PET-MAD-S 1.6 (machine-learned potential) run on SiGe in No. 40 finished: minimum optical phonon frequency ω_min at the Γ point (imaginary modes negative) = 76.05 cm⁻¹
WC run on NiMnCoFe in No. 47 finished: average DOS within approximately ±0.2 eV of the Fermi level = 1.370 states/eV per atom, spin polarization near EF = 37.85 %, highest spin moment of any atom = 1.620 Bohr magnetons
PBEsol run on TiZr₂Pb₃O₉ in No. 6, -0.8% (010) biaxial strain finished: E_strain = 1.312 meV atom⁻¹, mean biaxial stress (tension positive) = -1.849 GPa
PBEsol run on Ta₂LiCsO₆ in No. 225, P = 2.5 GPa finished: polycrystalline Poisson's ratio ν (Hill average) = 0.254, longitudinal wave velocity of the polycrystalline aggregate = 7.005 km s⁻¹, polycrystalline transverse sound velocity = 4.022 km s⁻¹, Debye temperature derived from elastic moduli = 567.7 K
MACE-MPA-0 (machine-learned potential) run on WTi₂Ge₆ in No. 21 finished: cell volume per atom = 15.8 Å3/atom
LDA run on Zn₄SSe₂Te in No. 38 finished: B0 = 69 GPa
HSE06@PBE run on Al4PAs3 in Pmm2, +3% biaxial strain in the (001) plane finished: calculated band gap = 1.78 eV
PBE+D3(BJ) run on AlB₃As₄ in No. 44 finished: density = 3.859 g cm⁻³, average nearest-neighbor distance = 2.011 Å, unit-cell parameter a = 3.514 Å, unit cell dimension b = 14.02 Å, c = 6.274 Å, first-shell ⟨d⟩ at the As site = 2.014 Å
PBE run on MoCrCN in No. 160 finished: density = 7.483 g cm⁻³, average nearest-neighbor distance = 2.045 Å, unit-cell parameter a = 3.031 Å, c = 14.56 Å, mean distance d_avg of the 6 nearest atoms from the Cr site = 2.112 Å
PET-OMat-S (machine-learned potential) run on EuBi3 in P4/mmm, +1.5% biaxial strain in the (001) plane finished: E_strain = 0.996 meV atom⁻¹, mean biaxial stress (tension positive) = 0.206 GPa
vdW-DF2 run on CdI2-type cobalt dibromide finished: net magnetic moment μ = 1.00 Bohr magnetons per atom
r2SCAN+D3(BJ)-ATM run on ZrNbCN in P4/mmm, P4/mmm order with 33% unlike pairs finished: cell volume per atom = 11.7 Å3/atom
PBEsol run on CoCd5O6 in P3m1 finished: formation energy = -0.92 eV per atom
LDA run on β-lithium aluminide in No. 227, P = 5 GPa finished: average DOS within approximately ±0.2 eV of the Fermi level = 0.160 states/eV per atom, mean Fermi velocity ⟨vF⟩ = 5.248 10⁵ m/s
PBEsol run on PtTe₂ (platinum ditelluride) in No. 164 finished: average DOS within approximately ±0.2 eV of the Fermi level = 0.437 states/eV per atom
PET-OMat-S (machine-learned potential) run on Ge₅Si₇ in No. 8 finished: cell volume per atom = 21.7 Å3/atom
SevenNet-l3i5 (machine-learned potential) run on GaAlO3 in Pm-3m finished: B0 = 186 GPa
PBE+U run on Ni₃As₄O₁₄ in No. 2 finished: cell volume per atom = 12.6 Å3/atom
LDA run on HfSi3C2Ge2 in P3m1, at 16 GPa finished: average DOS within approximately ±0.2 eV of the Fermi level = 0.253 states/eV per atom
PBEsol run on Nb₃NaK₂Se₉ in No. 156 finished: formation energy = -0.79 eV per atom
PBE run on PtTiSi in No. 62, -0.8% (001) biaxial strain (remark: without LO-TO splitting) finished: highest phonon wavenumber at q = 0 (without LO–TO splitting) = 437 cm⁻¹
r2SCAN run on cubic SrTiO3 in Pm-3m, at 12 GPa finished: minimum optical phonon frequency ω_min at the Γ point (imaginary modes negative) = 150.6 cm⁻¹
WC run on Tb2BiO2 in I4/mmm finished: average DOS within approximately ±0.2 eV of the Fermi level = 2.340 states/eV per atom, spin polarization near EF = -94.57 %, highest spin moment of any atom = 5.846 Bohr magnetons
PET-OMat-S (machine-learned potential) run on Mo₅W₃N₈ in No. 164, [11̄00] axis strained uniaxially by -3% finished: cell volume per atom = 10.0 Å3/atom